Relaxed structures from a DFT study of atomic Cl adsorbed on Si-terminated MnP-type RhSi(011) (axes b < a < c) precovered with 10.1 F per nm²

They can include metastable forms and reference structures, such as a clean host or a free molecule. Learned potentials proposed many of the starting structures, and made any amorphous part.

A slab (ClF16Rh48Si48), relaxed in rev-vdW-DF2 with the first 48 atoms held:
113
Lattice="13.2151 0 0 -5.5688 11.9845 0 0 0 22.5" pbc="T T F"
Si 12.645 1.027 6
Si 5.431 1.414 6
Si 7.949 4.023 6
Si 0.735 4.41 6
Si 3.253 7.019 6
Si 9.255 7.406 6
Si -1.443 10.016 6
Si 4.559 10.403 6
Rh 10.353 0.718 6.726
Rh 1.421 2.201 6.726
Rh 5.657 3.714 6.726
Rh 9.94 5.197 6.726
Rh 0.961 6.71 6.726
Rh 5.244 8.194 6.726
Rh -3.735 9.707 6.726
Rh 0.548 11.19 6.726
Rh 3.475 0.243 6.992
Rh 7.711 1.756 6.992
Rh -1.221 3.239 6.992
Rh 3.015 4.752 6.992
Rh 7.298 6.235 6.992
Rh -1.681 7.748 6.992
Rh 2.602 9.231 6.992
Rh 6.838 10.744 6.992
Si 3.701 2.543 7.718
Si 9.702 2.93 7.718
Si -0.995 5.539 7.718
Si 5.006 5.926 7.718
Si 7.524 8.535 7.718
Si 0.31 8.922 7.718
Si 2.828 11.531 7.718
Si -4.386 11.918 7.718
Si 0.161 2.173 8.795
Si 6.162 2.559 8.795
Si 8.68 5.169 8.795
Si 1.466 5.556 8.795
Si 3.984 8.165 8.795
Si -3.23 8.552 8.795
Si -0.712 11.161 8.795
Si 5.289 11.548 8.795
Rh 6.848 0.35 9.521
Rh 11.084 1.863 9.521
Rh 2.152 3.346 9.521
Rh 6.388 4.859 9.521
Rh -2.544 6.343 9.521
Rh 1.692 7.856 9.521
Rh 5.975 9.339 9.521
Rh -3.004 10.852 9.521
Rh 4.212 1.374 9.712
Rh -0.963 8.913 9.748
Rh 3.355 10.38 9.678
Rh 8.445 2.934 9.789
Rh -0.468 4.374 9.755
Rh 3.747 5.919 9.757
Rh 8.078 7.415 9.753
Rh 7.552 11.891 9.834
Si 9.109 0.701 10.449
Si 5.77 7.11 10.408
Si 1.949 1.116 10.476
Si 4.426 3.692 10.494
Si 10.481 4.092 10.476
Si -0.266 6.704 10.502
Si 1.065 10.098 10.476
Si 8.237 9.721 10.571
Si 5.538 0.494 11.576
Si 9.461 6.351 11.625
Si 0.844 3.363 11.715
Si 6.947 3.672 11.69
Si 2.257 6.72 11.673
Si -2.471 9.745 11.666
Si 11.736 0.518 11.761
Rh 3.265 0.026 12.132
Rh 11.739 2.9 12.091
Rh 7.064 6.052 12.09
Rh 2.397 8.986 12.136
Rh 6.214 9.842 12.147
Rh 2.905 4.525 12.239
Rh 7.685 1.402 12.257
Rh 9.171 4.125 12.35
Rh -1.727 7.523 12.264
Rh 0.719 1.105 12.387
Rh 4.575 7.264 12.381
Rh 8.761 8.469 12.442
Rh -0.182 10.203 12.435
Rh 4.154 11.584 12.433
Rh 5.007 2.701 12.464
Rh 0.326 5.705 12.467
Si 5.139 5.029 13.241
Si 0.518 8.053 13.303
Si 6.644 7.891 13.47
Si 4.245 9.417 13.483
Si 1.09 11.736 13.79
Si 9.339 1.33 13.934
F 10.615 2.372 14.157
F 9.901 5.233 14.327
Si -2.085 6.352 14.272
Si -3.125 11.644 14.255
Si 2.407 3.94 14.462
Cl -4.18 9.72 14.547
F 1.181 0.602 14.729
F 0.933 3.355 14.743
F 5.755 0.675 14.756
F 5.374 5.009 14.833
F -0.88 5.377 14.753
F 0.673 7.948 14.899
F 1.965 10.919 14.864
F 3.362 2.746 14.984
F 6.683 7.874 15.068
F 4.326 9.427 15.081
F 8.946 1.162 15.47
F 2.554 5.147 15.493
F -2.42 7.256 15.54
F -2.218 11.571 15.561

A slab (ClF16Rh48Si48), relaxed in rev-vdW-DF2 with the first 48 atoms held:
113
Lattice="13.2151 0 0 -5.5688 11.9845 0 0 0 22.5" pbc="T T F"
Si 12.645 1.027 6
Si 5.431 1.414 6
Si 7.949 4.023 6
Si 0.735 4.41 6
Si 3.253 7.019 6
Si 9.255 7.406 6
Si -1.443 10.016 6
Si 4.559 10.403 6
Rh 10.353 0.718 6.726
Rh 1.421 2.201 6.726
Rh 5.657 3.714 6.726
Rh 9.94 5.197 6.726
Rh 0.961 6.71 6.726
Rh 5.244 8.194 6.726
Rh -3.735 9.707 6.726
Rh 0.548 11.19 6.726
Rh 3.475 0.243 6.992
Rh 7.711 1.756 6.992
Rh -1.221 3.239 6.992
Rh 3.015 4.752 6.992
Rh 7.298 6.235 6.992
Rh -1.681 7.748 6.992
Rh 2.602 9.231 6.992
Rh 6.838 10.744 6.992
Si 3.701 2.543 7.718
Si 9.702 2.93 7.718
Si -0.995 5.539 7.718
Si 5.006 5.926 7.718
Si 7.524 8.535 7.718
Si 0.31 8.922 7.718
Si 2.828 11.531 7.718
Si -4.386 11.918 7.718
Si 0.161 2.173 8.795
Si 6.162 2.559 8.795
Si 8.68 5.169 8.795
Si 1.466 5.556 8.795
Si 3.984 8.165 8.795
Si -3.23 8.552 8.795
Si -0.712 11.161 8.795
Si 5.289 11.548 8.795
Rh 6.848 0.35 9.521
Rh 11.084 1.863 9.521
Rh 2.152 3.346 9.521
Rh 6.388 4.859 9.521
Rh -2.544 6.343 9.521
Rh 1.692 7.856 9.521
Rh 5.975 9.339 9.521
Rh -3.004 10.852 9.521
Rh 8.453 2.923 9.728
Rh 8.066 7.364 9.691
Rh -0.967 8.888 9.733
Rh 3.356 10.373 9.657
Rh 4.212 1.379 9.765
Rh -0.475 4.387 9.783
Rh 3.75 5.92 9.777
Rh 7.556 11.885 9.787
Si 9.115 0.68 10.425
Si 5.784 7.11 10.397
Si 1.057 10.088 10.421
Si 1.944 1.113 10.522
Si 10.442 4.093 10.521
Si -0.259 6.694 10.519
Si 8.227 9.693 10.478
Si 4.435 3.712 10.553
Si 0.801 3.337 11.626
Si 6.934 3.736 11.568
Si 9.44 6.336 11.636
Si -2.435 9.724 11.61
Si 5.532 0.558 11.713
Si 11.747 0.594 11.675
Si 2.335 6.766 11.679
Rh 7.676 1.511 12.131
Rh 11.722 2.926 12.128
Rh 2.771 4.478 12.14
Rh 7.093 6.114 12.133
Rh 6.333 10.055 12.137
Rh -1.764 7.523 12.243
Rh 2.37 9.112 12.191
Rh 3.204 0.013 12.314
Rh 4.606 7.458 12.32
Rh 0.706 1.168 12.427
Rh 9.116 4.033 12.443
Rh 8.777 8.59 12.391
Rh -0.19 10.166 12.366
Rh 4.123 11.721 12.486
Rh 5.059 2.857 12.574
Rh 0.377 5.78 12.568
Si 1.768 11.296 13.239
Si 0.48 8.054 13.316
Si 6.691 8.023 13.449
Si 4.351 9.536 13.395
Si -3.955 10.589 13.599
Si 9.495 1.829 13.726
Si 5.961 4.811 13.773
F 11.059 2.218 14.212
F 10.423 4.952 14.219
F -5.256 11.415 14.192
Cl 1.801 4.682 14.294
Si -2.358 6.555 14.305
Si 3.575 0.649 14.539
F 4.418 2.051 14.678
F 4.825 5.461 14.707
F 1.672 11.387 14.835
F 7.001 4.221 14.854
F 9.528 7.2 14.941
F 0.708 8.194 14.895
F 6.703 8.066 15.047
F 4.334 9.656 14.995
F -3.293 10.076 14.973
F 8.851 1.814 15.189
F 2.277 1.003 15.402
F -1.095 11.631 15.385
F -1.315 6.498 15.506

A slab (ClF16Rh48Si48), relaxed in rev-vdW-DF2 with the first 48 atoms held:
113
Lattice="13.2151 0 0 -5.5688 11.9845 0 0 0 22.5" pbc="T T F"
Si 12.645 1.027 6
Si 5.431 1.414 6
Si 7.949 4.023 6
Si 0.735 4.41 6
Si 3.253 7.019 6
Si 9.255 7.406 6
Si -1.443 10.016 6
Si 4.559 10.403 6
Rh 10.353 0.718 6.726
Rh 1.421 2.201 6.726
Rh 5.657 3.714 6.726
Rh 9.94 5.197 6.726
Rh 0.961 6.71 6.726
Rh 5.244 8.194 6.726
Rh -3.735 9.707 6.726
Rh 0.548 11.19 6.726
Rh 3.475 0.243 6.992
Rh 7.711 1.756 6.992
Rh -1.221 3.239 6.992
Rh 3.015 4.752 6.992
Rh 7.298 6.235 6.992
Rh -1.681 7.748 6.992
Rh 2.602 9.231 6.992
Rh 6.838 10.744 6.992
Si 3.701 2.543 7.718
Si 9.702 2.93 7.718
Si -0.995 5.539 7.718
Si 5.006 5.926 7.718
Si 7.524 8.535 7.718
Si 0.31 8.922 7.718
Si 2.828 11.531 7.718
Si -4.386 11.918 7.718
Si 0.161 2.173 8.795
Si 6.162 2.559 8.795
Si 8.68 5.169 8.795
Si 1.466 5.556 8.795
Si 3.984 8.165 8.795
Si -3.23 8.552 8.795
Si -0.712 11.161 8.795
Si 5.289 11.548 8.795
Rh 6.848 0.35 9.521
Rh 11.084 1.863 9.521
Rh 2.152 3.346 9.521
Rh 6.388 4.859 9.521
Rh -2.544 6.343 9.521
Rh 1.692 7.856 9.521
Rh 5.975 9.339 9.521
Rh -3.004 10.852 9.521
Rh 4.222 1.383 9.722
Rh -0.488 4.372 9.744
Rh 3.72 5.887 9.742
Rh 8.06 7.404 9.749
Rh -0.969 8.905 9.745
Rh 3.354 10.373 9.737
Rh 8.452 2.928 9.762
Rh 7.587 11.933 9.798
Si 5.74 7.071 10.422
Si 9.139 0.698 10.485
Si 1.958 1.121 10.482
Si 4.427 3.701 10.535
Si 10.447 4.099 10.513
Si -0.27 6.697 10.496
Si 8.257 9.702 10.512
Si 1.053 10.082 10.496
Si 0.827 3.408 11.626
Si 6.916 3.693 11.591
Si 5.552 0.559 11.653
Si 11.704 0.714 11.664
Si 9.44 6.361 11.651
Si 2.23 6.713 11.686
Si 4.693 9.405 11.698
Si -2.452 9.738 11.651
Rh 3.312 0.026 12.132
Rh 11.764 3.023 12.132
Rh 7.083 6.079 12.146
Rh 7.671 1.462 12.202
Rh 2.808 4.426 12.174
Rh 2.361 9.024 12.166
Rh 6.752 10.366 12.234
Rh 4.518 7.136 12.346
Rh -1.749 7.517 12.258
Rh 0.73 1.182 12.401
Rh 9.095 4.041 12.411
Rh 0.299 5.724 12.485
Rh 8.774 8.513 12.464
Rh -0.138 10.188 12.465
Rh 4.197 11.733 12.474
Rh 5.016 2.837 12.579
Si 0.455 8.008 13.323
Si 6.486 8.094 13.286
Si 9.524 1.845 13.735
Si 1.445 11.585 13.664
Si 5.849 4.815 13.752
F 11.059 2.382 14.203
Si 2.455 3.603 14.326
F 9.864 5.232 14.342
Si -2.132 6.356 14.272
Cl -4.64 10.214 14.297
Si -2.656 11.359 14.292
F 1.284 2.427 14.414
F 2.628 10.795 14.486
F 4.739 5.561 14.678
F -0.924 5.376 14.755
F 6.162 0.22 14.886
F 3.721 2.79 14.943
F 6.844 4.231 14.879
F 0.65 7.941 14.918
F 6.332 8.286 14.876
F -1.744 10.198 14.934
F 8.936 1.745 15.223
F 2.569 0.301 15.539
F 1.997 4.615 15.466
F -2.476 7.276 15.525

A slab (ClF16Rh48Si48), relaxed in rev-vdW-DF2 with the first 48 atoms held:
113
Lattice="13.2151 0 0 -5.5688 11.9845 0 0 0 22.5" pbc="T T F"
Si 12.645 1.027 6
Si 5.431 1.414 6
Si 7.949 4.023 6
Si 0.735 4.41 6
Si 3.253 7.019 6
Si 9.255 7.406 6
Si -1.443 10.016 6
Si 4.559 10.403 6
Rh 10.353 0.718 6.726
Rh 1.421 2.201 6.726
Rh 5.657 3.714 6.726
Rh 9.94 5.197 6.726
Rh 0.961 6.71 6.726
Rh 5.244 8.194 6.726
Rh -3.735 9.707 6.726
Rh 0.548 11.19 6.726
Rh 3.475 0.243 6.992
Rh 7.711 1.756 6.992
Rh -1.221 3.239 6.992
Rh 3.015 4.752 6.992
Rh 7.298 6.235 6.992
Rh -1.681 7.748 6.992
Rh 2.602 9.231 6.992
Rh 6.838 10.744 6.992
Si 3.701 2.543 7.718
Si 9.702 2.93 7.718
Si -0.995 5.539 7.718
Si 5.006 5.926 7.718
Si 7.524 8.535 7.718
Si 0.31 8.922 7.718
Si 2.828 11.531 7.718
Si -4.386 11.918 7.718
Si 0.161 2.173 8.795
Si 6.162 2.559 8.795
Si 8.68 5.169 8.795
Si 1.466 5.556 8.795
Si 3.984 8.165 8.795
Si -3.23 8.552 8.795
Si -0.712 11.161 8.795
Si 5.289 11.548 8.795
Rh 6.848 0.35 9.521
Rh 11.084 1.863 9.521
Rh 2.152 3.346 9.521
Rh 6.388 4.859 9.521
Rh -2.544 6.343 9.521
Rh 1.692 7.856 9.521
Rh 5.975 9.339 9.521
Rh -3.004 10.852 9.521
Rh 4.212 1.374 9.707
Rh 8.081 7.417 9.746
Rh 3.353 10.379 9.671
Rh 8.452 2.933 9.761
Rh -0.473 4.376 9.766
Rh 3.745 5.922 9.75
Rh -0.962 8.917 9.751
Rh 7.551 11.891 9.829
Si 5.775 7.105 10.393
Si 9.125 0.672 10.477
Si 1.948 1.118 10.47
Si 4.41 3.696 10.483
Si 10.463 4.091 10.519
Si -0.267 6.708 10.503
Si 1.059 10.102 10.482
Si 8.247 9.723 10.556
Si 5.545 0.521 11.588
Si 9.472 6.373 11.646
Si 11.716 0.54 11.738
Si 0.852 3.371 11.715
Si 6.899 3.72 11.663
Si 2.26 6.754 11.675
Si -2.444 9.765 11.674
Rh 3.276 0.044 12.126
Rh 11.743 2.91 12.11
Rh 7.083 6.086 12.091
Rh 6.224 9.975 12.117
Rh 7.648 1.486 12.178
Rh 2.892 4.552 12.228
Rh 2.396 9.015 12.153
Rh -1.729 7.541 12.271
Rh 0.712 1.107 12.373
Rh 9.104 4.056 12.415
Rh 4.588 7.311 12.358
Rh 8.763 8.508 12.444
Rh 4.978 2.738 12.464
Rh 0.329 5.73 12.472
Rh -0.147 10.233 12.466
Rh 4.124 11.777 12.568
Si 5.125 5.078 13.226
Si 0.519 8.066 13.32
Si 6.636 7.965 13.437
Si 4.28 9.498 13.423
Si 9.477 1.932 13.742
Si 1.218 11.799 13.753
F 11.038 2.333 14.232
F 9.89 5.253 14.34
Si -2.101 6.378 14.283
Si -3.102 11.683 14.252
Si 2.406 3.987 14.458
Cl -4.199 9.786 14.544
F 1.227 0.673 14.72
F 5.835 0.675 14.734
F 0.932 3.411 14.747
F 5.37 5.059 14.815
F -0.893 5.421 14.782
F 2.207 11.115 14.828
F 0.678 7.971 14.916
F 3.363 2.794 14.978
F 6.674 7.943 15.034
F 4.384 9.525 15.021
F 8.824 1.968 15.207
F 2.564 5.2 15.481
F -2.457 7.299 15.532
F -2.188 11.599 15.552
